Simulation summary

formula & symmetry & functional & remark & result \\
\hline
Bi2NaCl7 & #2 & r2SCAN+rVV10 & - & calculated E_g (direct) 3.91 eV; calculated SOC-corrected band gap 2.91 eV \\
PuIn2LaTe4 & #10 & r2SCAN+rVV10 & - & calculated E_g (direct) 0.43 eV; calculated SOC-corrected band gap 0.12 eV \\
Cs2LiGdAt6 & Fm-3m & HSE06 & - & calculated E_g (direct) 3.33 eV; calculated SOC-corrected band gap 2.71 eV \\
W2ErLiO8 & #13 & r²SCAN & 4f levels left out & calculated E_g (direct) 4.18 eV; calculated SOC-corrected band gap 3.99 eV; calculated lowest direct bandgap including spin-orbit interaction 4.13 eV \\
MnNa2GeF6 & #146 & HSE06 & - & calculated E_g (direct) 5.21 eV \\
K2B2Se3O10 & #62 & HSE06 & - & calculated E_g (direct) 5.65 eV; calculated SOC-corrected band gap 5.64 eV \\
VCdTlF6 & #74 & r2SCAN+U & - & calculated E_g (direct) 1.92 eV; calculated SOC-corrected band gap 1.91 eV \\
PaZnCl6 & #12 & HSE06 & - & calculated E_g (direct) 3.01 eV \\